{"compound": "EtI adsorbed on Si(100)-(2×1), with one Cl on each dimer atom", "system": "coverage 0.85 per nm², intact", "method": "r2SCAN+rVV10", "shortest non-bonded adsorbate I to surface Cl distance [Å]": 3.78, "maximum adsorption-induced I–C bond length change [Å]": 0.003, "largest Δr(C–C) upon adsorption [Å]": -0.001, "maximum adsorption-induced C–H bond length change [Å]": 0.001}